First-principles data

When InPS2Te2 (space group #5) is calculated with PBE+D3(BJ), the ΔEf is -0.13 eV/atom.
When InB5N6 (space group #38) is calculated with revPBE (remark: doubtful: it includes the strain energy of another functional's geometry), the ΔEf is -0.53 eV/atom.
When NiMgPd2O4 (space group #12) is calculated with PBE, the ΔEf is -1.12 eV/atom.
We ran PBE on NbSi4C4Sn (space group Imm2) and found that its ΔEf is 0.26 eV/atom.
We ran rev-vdW-DF2 on ordered NbW0.5Mo0.5Se4 (space group #25) and found that its ΔEf is -0.74 eV/atom.
When Zr2LiScO6 (space group #121) is calculated with optB88-vdW (remark: doubtful: it includes the strain energy of another functional's geometry), the ΔEf is -3.36 eV/atom.
We ran PBE on a sheet of NiTiO2Br2 and found that its ΔEf is -1.61 eV/atom.
We ran PBE on ordered GaP0.25As0.75 (space group #160) and found that its ΔEf is -0.36 eV/atom.
When In2CO3 (space group #193) is calculated with r2SCAN, the ΔEf is -1.05 eV/atom.
When Pd2Ni2GeSi (space group P-6m2) is calculated with PBE, the ΔEf is -0.40 eV/atom.
We ran r2SCAN on Cu2HgSiO4 (space group P-3m1) (remark: doubtful: it includes the strain energy of another functional's geometry) and found that its ΔEf is -0.62 eV/atom.
We ran PBE+D3 on ordered Ge1.5Si1.5N4 (space group #5) (remark: doubtful: it includes the strain energy of another functional's geometry) and found that its ΔEf is -0.58 eV/atom.
As measured, GeSb2Te4 (layered tetradymite-like, R-3m) has a formation enthalpy of -79.14 kJ/mol (298 K, silver-saturated, extrapolated from 455-505 K, EMF of galvanic cells). We ran SevenNet-0 (machine-learned potential) on GeSb2Te4 (space group #160) (remark: doubtful: it includes the strain energy of another functional's geometry) and found that its ΔEf is -0.14 eV/atom.
We ran WC on TaZrSiN (space group #160) and found that its ΔEf is -1.00 eV/atom.
When GaInCdS4 (space group #16) is calculated with MACE-MPA-0 (machine-learned potential), the ΔEf is -0.63 eV/atom.
We ran SevenNet-0 (machine-learned potential) on Sn3N2P2 (space group #11) (remark: doubtful: it relaxed to a cell whose proportions differ from the given one's by over 8%) and found that its ΔEf is 0.28 eV/atom.